First-principles data

[ωB97M-V//ωB97X-D3(BJ)] gaseous Co(CF3)(CO)3, name: tricarbonyl(trifluoromethyl)cobalt: Co 3d component of the MO hosting the attached electron after geometry relaxation of the anion = 70 %, C 2p component of the MO hosting the attached electron after geometry relaxation of the anion = 15 %, O 2p component of the MO hosting the attached electron after geometry relaxation of the anion = 7 %, C 2s component of the MO hosting the attached electron after geometry relaxation of the anion = 4 %, r.m.s. radius of the attached electron's orbital in the geometry-optimised anion = 1.4 Å